First-principles data

The (010) surface of Cu3TaSe2S2 in Pmn21 was studied in r²SCAN, where its E$_{vac}$ − E$_{VBM}$ equals 5.33 eV.

Within r²SCAN+rVV10, AgSi$_2$P$_3$(110) surface in Cmc2$_1$, no. 36 is found to have an E$_{vac}$ − E$_{VBM}$ of 5.62 eV.

MoTaTe$_3$I(001) surface in Pmna, no. 53 was studied in r²SCAN+rVV10, where its E$_{vac}$ − E$_{VBM}$ equals 4.63 eV.

The (100) surface of Sc3GaO6 in P21/m was studied in r²SCAN+rVV10, where its E$_{vac}$ − E$_{VBM}$ equals 6.78 eV.